crystal  symmetry  method  remark  result
MnAu7  I4/mmm, No. 139  r2SCAN  -  closest Au–Au contact distance 2.86 angstrom; nearest-neighbour Mn–Au distance 2.86 angstrom
Mn5GaSe8  F-43m, No. 216  r2SCAN  -  per-atom electron population of the occupied Mn(3d) states 5.3; mean energy of the filled manganese 3d states measured from the Fermi level -3.21 eV; per-atom electron population of the occupied Ga(4s) states 1.1; mean energy of the filled gallium 4s states measured from the Fermi level -7.76 eV; per-atom electron population of the occupied Ga(4p) states 1.7; per-atom electron population of the occupied Se(4p) states 4.8
V5Ru6Ir  Immm, No. 71  r2SCAN  -  abs. cross section per particle volume (small sphere in water, 400–700 nm) 5.7 μm²/μm³; abs. cross section per particle volume (small sphere in water, 700–1350 nm) 2.3 μm²/μm³
C10H11Cl5N2Re  P21/m, No. 11  r²SCAN+rVV10  -  volume per atom 12.5 Å3/atom
Y6TiBi2  P-62m  r²SCAN+rVV10  -  intraband plasma frequency 1.53 eV; root-mean-square Fermi velocity 1.86 ×10⁵ m/s; λ × ρ_0 42.1 ×10⁻¹⁶ Ω m²; minimum unscreened plasma frequency 1.21 eV; ħω_p (max) 2.02 eV; ρλ product along the best axis 24.9 ×10⁻¹⁶ Ω m²
Li2Cu3(SeO3)2(SeO4)2  C2/c  r²SCAN shifted to the HSE06 gap  -  direct optical absorption onset E_onset at 1 μm⁻¹ 4.20 eV; computed onset–gap separation (E_onset − E_gap) 0.04 eV; direct optical absorption onset E_onset at 10 μm⁻¹ 4.46 eV; direct-transition absorption coefficient α(589 nm) 0.00 per μm; ideal solar cell efficiency for a 0.5 μm thick absorber with direct absorption only 0.0 %
LiPaAsO  P4/nmm, No. 129  r2SCAN  -  intraband plasma frequency 1.11 eV; root-mean-square Fermi velocity 1.78 ×10⁵ m/s; λ × ρ_0 74.6 ×10⁻¹⁶ Ω m²; minimum unscreened plasma frequency 1.05 eV; ħω_p (max) 1.14 eV; ρλ product along the best axis 72.8 ×10⁻¹⁶ Ω m²
SrZn2Ga3  P6/mmm, No. 191  r2SCAN  -  reflectance (λ = 450 nm) 71 %; reflectance (λ = 550 nm) 61 %; reflectance (λ = 633 nm) 67 %; reflectance (λ = 650 nm) 67 %
BiAlO3  P4mm, No. 99  r2SCAN  -  per-atom electron population of the occupied O(2p) states 5.1; O 2p-band center vs. VBM (occupied states) -3.17 eV
NaCaMnBr5  C2/c, No. 15  r²SCAN+U+rVV10  -  volume per atom 32.0 Å3/atom
YSc2Cu4Ge2Si2  Immm, No. 71  r2SCAN  -  abs. cross section per particle volume (small sphere in water, 400–700 nm) 11 μm²/μm³; abs. cross section per particle volume (small sphere in water, 700–1350 nm) 4.9 μm²/μm³
Sc5AuGa2  I4/mcm, No. 140  r2SCAN  -  bulk modulus K 83 GPa
YPdAs  P63mc, No. 186  r2SCAN  -  mean atoms-in-molecules (AIM) charge on Y 1.80 e; mean atoms-in-molecules (AIM) charge on Pd -0.79 e; mean atoms-in-molecules (AIM) charge on As -1.01 e
Ba2ScMg3Sn4  P-4m2, No. 115  r2SCAN  -  volume per atom 29.8 Å3/atom
LaTi2Ir2  I4/mmm, No. 139  r2SCAN  metallic, and in good metals electrons carry most of the heat  κ_el at 300 K from the Wiedemann–Franz relation 16 W/m·K; B/G 4.48; v_l 4.24 km/s; shear sound velocity 1.76 km/s; average acoustic velocity 1.99 km/s; Debye temperature θ_D 218 K; theoretical minimum κ_L 0.59 W/m·K
Y4In  C2/m, No. 12  r2SCAN  -  computed energy band gap 0.00 eV
Sc3Mg2  P4/mmm, No. 123  r2SCAN  -  reflectance (λ = 450 nm) 54 %; reflectance (λ = 550 nm) 58 %; reflectance (λ = 633 nm) 53 %; reflectance (λ = 650 nm) 52 %
Ba2NpSnS6  P21/c, No. 14  r²SCAN+rVV10  -  mean Bader basin volume V_Bader of Ba 26.7 Å³; mean Bader basin volume V_Bader of Np 18.7 Å³; mean Bader basin volume V_Bader of Sn 14.3 Å³; mean Bader basin volume V_Bader of S 29.1 Å³
CaCo2Ga2  I4/mmm  r2SCAN  -  magnetic moment per atom 0.00 μ_B/atom
Pa6CCl15  I4mm  HSE06  -  maximum absolute site-projected moment within Pa spheres 0.87 μ_B
Hf2Zr2N3  C2/m, No. 12  r2SCAN  -  zz component of the Hf electric-field-gradient tensor in its principal axis system -10.4 ×10²¹ V/m²; asymmetry parameter of the electric field gradient at Hf 0.04; Hf quadrupolar coupling constant C_Q (absolute value) 849 MHz; max. NQR freq. (Hf) 182 MHz; zz component of the Zr electric-field-gradient tensor in its principal axis system 0.45 ×10²¹ V/m²; asymmetry parameter of the electric field gradient at Zr 0.49
Tl3WBr2Cl6  P-1, No. 2  r²SCAN+U+rVV10  -  computed minimum direct band gap 0.45 eV; bandgap calculated with spin–orbit coupling (SOC) 0.35 eV
KCeNbO5  C2/c, No. 15  HSE06  -  computed minimum direct band gap 4.01 eV; bandgap calculated with spin–orbit coupling (SOC) 3.88 eV; computed smallest direct gap including spin–orbit coupling (SOC) 3.90 eV
MgZrSb2  Imm2, No. 44  r²SCAN+rVV10  -  Im ε_inter at ħω = 3 eV 12; Im ε_inter at ħω = 5 eV 10
YCuSnSe3  P21/m, No. 11  HSE06  -  computed minimum direct band gap 1.86 eV; bandgap calculated with spin–orbit coupling (SOC) 1.70 eV; computed smallest direct gap including spin–orbit coupling (SOC) 1.84 eV
Sr2ZnPdO5  Cmc21, No. 36  r²SCAN shifted to the HSE06 gap  -  computed onset–gap separation (E_onset − E_gap) 0.59 eV; direct optical absorption onset E_onset at 10 μm⁻¹ 3.18 eV; direct-transition absorption coefficient α(589 nm) 0.00 per μm; ideal solar cell efficiency for a 0.5 μm thick absorber with direct absorption only 9.2 %
Nd2NI3  C2/m, No. 12  r²SCAN+rVV10  -  m_h* (DOS) 5.7 m_e; N_V (300 K) 3.5e+20 per cm³; valence-band separation E_v1 − E_v2 0.00 eV
La2NiPt3Zn4  P-4m2, No. 115  r2SCAN  -  E_form -0.75 eV atom⁻¹
Sr2CaSi6  P6/mmm, No. 191  r2SCAN  -  Re ε_r at 633 nm wavelength -9.0; imaginary dielectric function ε_2(633 nm) 4.2
La2MgTcO6  C2/m, No. 12  r2SCAN  -  E_form -3.05 eV atom⁻¹
barium diselenide  Cm, No. 8  r²SCAN+rVV10  -  m_e* at 3° from [101] 0.26 m_e; b-axis electron effective mass 1.1 m_e; m_e* at 5° from [10−1] 1.3 m_e
BiZr3F15  P-1, No. 2  r2SCAN  -  valence-band separation E_v1 − E_v2 0.01 eV